Computed values

Task: estimate the r2SCAN result for Ga<sub>4</sub>Th [P6/mmm].
Answer: density 7.81 g/cm³, cohesive energy 3.85 eV/atom and states at Fermi level 0.182 per eV per atom

Q: What does r2SCAN give for AlOsThH<sub>2</sub> (11-24) [P6<sub>3</sub>/mmc]?
A: The surface energy is 1.35 J/m2.